Calculated properties

Task: estimate the DD-r²SCAN result for the point defect Ni_Zr in m-zirconium oxide (net spin 2 μB at charge 0 and 1 μB at charge -1) (remark: the same atoms are lower as another defect; from an extrapolated curve; such values missed their lab check).
Answer: relaxation energy in charge state 0, from the equilibrium geometry of charge state -1 1.37 eV and SHR in charge state 0, from the geometry of charge state -1 35